First-principles data

When the (10-10) surface of Au2NiMg4 (R-3m) (3.9 Å thin film) is calculated with DFT-LDA, the average DOS within approximately ±0.2 eV of the Fermi level is 0.459 states/eV per atom. When the (110) surface of FeRhPd (P4/nmm) (7.6 Å film) is calculated with DFT-LDA, the average DOS within approximately ±0.2 eV of the Fermi level is 1.444 states/eV per atom, the DOS spin polarization near EF is -5.11 % and the largest atomic spin magnetic moment is 2.901 Bohr magnetons. We ran DFT (PBEsol) on a (10-10) film of Nb6CN2 (about 9 Å thick (on the ordered crystal's own axes), with Ti for the outermost Nb) and found that its average DOS within approximately ±0.2 eV of the Fermi level is 0.506 states/eV per atom. We ran optB88-vdW on the (110) surface of GaCuNiRh (F-43m) (8.2 Å thin film) (remark: doubtful) and found that its average DOS within approximately ±0.2 eV of the Fermi level is 0.738 states/eV per atom. We ran mBEEF on the (10-11) surface of Mo3N2 (R-3m) (7.3 Å thin film) and found that its average DOS within approximately ±0.2 eV of the Fermi level is 0.516 states/eV per atom. We ran DFT-LDA on BaYBi (I4/mmm) and found that its average DOS within approximately ±0.2 eV of the Fermi level is 1.467 states/eV per atom. When the (110) surface of ZnNiCoGe (F-43m) (8.1 Å thin film) is calculated with BEEF-vdW, the average DOS within approximately ±0.2 eV of the Fermi level is 0.601 states/eV per atom, the DOS spin polarization near EF is -1.58 % and the largest atomic spin magnetic moment is 0.574 Bohr magnetons. When the (100) surface of AlTiZrSc (P4/nmm) (8.3 Å thin film) is calculated with MS1, the average DOS within approximately ±0.2 eV of the Fermi level is 1.240 states/eV per atom. When Zn4Ca3 (Immm) is calculated with r2SCAN meta-GGA, the average DOS within approximately ±0.2 eV of the Fermi level is 0.705 states/eV per atom. When the (10-10) surface of Au3Co2Ti3 (P-62m) (17.6 Å thin film) is calculated with HSE06 hybrid DFT, the average DOS within approximately ±0.2 eV of the Fermi level is 0.521 states/eV per atom. When a (111) surface slab of V (~8 Å thick, outermost V replaced by Ta) is calculated with HISS, the average DOS within approximately ±0.2 eV of the Fermi level is 1.113 states/eV per atom. When the (10-10) surface of Al3IrHf2 (P6_3/mmc) (9.0 Å thin film) is calculated with r2SCAN meta-GGA, the average DOS within approximately ±0.2 eV of the Fermi level is 0.835 states/eV per atom. We ran HISS on MgPt2Si2 (C2/m) and found that its average DOS within approximately ±0.2 eV of the Fermi level is 0.221 states/eV per atom. We ran HSE06 hybrid DFT on Ga4Rh5Mo (P4/mmm) and found that its average DOS within approximately ±0.2 eV of the Fermi level is 0.327 states/eV per atom. When Y2FeIrGa4 (Amm2) is calculated with r²SCAN+rVV10 (remark: not the ground state), the average DOS within approximately ±0.2 eV of the Fermi level is 0.514 states/eV per atom, the DOS spin polarization near EF is -26.08 % and the largest atomic spin magnetic moment is 2.696 Bohr magnetons. We ran BLYP on Al3Cu4 (R3m) and found that its average DOS within approximately ±0.2 eV of the Fermi level is 0.222 states/eV per atom. When the (11-20) surface of In3Te2 (R-3m) (8.6 Å thin film) is calculated with r2SCAN meta-GGA, the average DOS within approximately ±0.2 eV of the Fermi level is 0.364 states/eV per atom. We ran PBEsol+SOC on the (0001) surface of Cu3Au2 (R-3m) (7.1 Å thin film) (remark: doubtful) and found that its average DOS within approximately ±0.2 eV of the Fermi level is 0.246 states/eV per atom. We ran rMS-RPBEl on the (110) surface of AlCa2Sr (P4mm) (5.4 Å thin film) (remark: doubtful) and found that its average DOS within approximately ±0.2 eV of the Fermi level is 0.857 states/eV per atom. When the (11-20) surface of Al2Pd4YCa (P-6m2) (4.3 Å thin film) is calculated with r2SCAN meta-GGA (remark: doubtful), the average DOS within approximately ±0.2 eV of the Fermi level is 0.546 states/eV per atom. We ran DFT (PBEsol) on the (110) surface of In2Y3Sr (Pmc2_1) (14.0 Å thin film) and found that its average DOS within approximately ±0.2 eV of the Fermi level is 0.996 states/eV per atom. When the (100) surface of SnIn3 (I4/mmm) (4.7 Å thin film) is calculated with DFT (PBEsol) (remark: doubtful), the average DOS within approximately ±0.2 eV of the Fermi level is 0.608 states/eV per atom. We ran r²SCAN+D4 on the (110) surface of Cu2Ag3 (I4/mmm) (4.0 Å thin film) (remark: doubtful) and found that its average DOS within approximately ±0.2 eV of the Fermi level is 0.267 states/eV per atom. We ran r²SCAN+SOC on the (110) surface of WNb (Amm2) (8.3 Å thin film) and found that its average DOS within approximately ±0.2 eV of the Fermi level is 0.851 states/eV per atom.